Compound & Functional & Remark & Result & experimental value \\
\hline
WIr on O-terminated diamond(001) & r2SCAN with HSE06 band edges & this method failed its lab check & electron barrier height 3.57 eV; hole barrier height 1.72 eV & - \\
amorphous Sc0.5Zr0.5O1.5N0.17 on gallium nitride & dielectric-dependent PBE0 & a learned potential made the glass & theoretical insulator band gap 4.807 eV & - \\
P4_12_12 Ti5Si4(101) on top of Fm-3m copper(111) & r2SCAN+rVV10 & - & work per unit area to separate the interface into two free surfaces 3.10 J/m²; shortest interfacial contact distance 2.21 angstrom; ΔΦ (Ti5Si4 relative to Cu) -0.47 eV & - \\
I41/amd LuVO4(100) on P3121 Te(10-10) & r2SCAN+rVV10 with HSE06 band edges & - & barrier height for holes going from LuVO4 to Te -3.54 eV; barrier height for electrons going from Te to LuVO4 0.47 eV & - \\
Al(001) on YF3(001) (β-YF3 structure) & r2SCAN+rVV10 with HSE06 band edges & - & electron barrier height 3.54 eV & - \\
Si0.96875Sn0.03125/Ge on Si(001) & HSE06 + spin-orbit coupling & - & barrier height for electrons going from Si0.96875Sn0.03125 to Ge 0.405 eV; barrier height for holes going from Si0.96875Sn0.03125 to Ge -0.921 eV; theoretical energy gap of Si0.96875Sn0.03125 0.971 eV; theoretical energy gap of Ge 0.455 eV & - \\
monolayer hafnium diselenide in contact with PtTe & r2SCAN+rVV10 with HSE06 band edges & this method failed a lab check: a barrier's change between two contacts, against spectra & electron barrier height 0.265 eV; hole barrier height 0.871 eV & - \\
RhO2 on AlGaN2(000-1) & r2SCAN & - & interface energy -2.92 J/m² & - \\
gallium arsenide/AlGaAs (25% Al) interface on GaAs(001) & HSE06 + spin-orbit coupling & - & barrier height for electrons going from GaAs to Al0.25Ga0.75As 0.174 eV; barrier height for holes going from GaAs to Al0.25Ga0.75As 0.146 eV; theoretical energy gap of GaAs 1.304 eV; theoretical energy gap of Al0.25Ga0.75As 1.623 eV & the interface of Al0.25Ga0.75As with GaAs: valence band offset = 90 meV (GaAs's edge is the higher, superlattice, extrapolated to zero pressure, low temperature, photoluminescence under pressure); the interface of GaAs with Al0.25Ga0.75As: conduction band offset = 0.2 eV (in size, approximate composition) \\
Fd-3m ZrW2(111) on top of P4_2/mnm zinc fluoride (101) & r2SCAN+rVV10 & this method failed a lab check: work of separation & work per unit area to separate the interface into two free surfaces 3.01 J/m² & - \\
Zr5Si3 on GaN(0001) & r2SCAN & - & interface energy -0.04 J/m² & - \\
Fm-3m iridium(100) on top of I4/mmm Sr2ZnN2(001) & r2SCAN+rVV10 & - & shortest interfacial contact distance 3.47 angstrom; dipole potential step across the interface 3.81 eV & - \\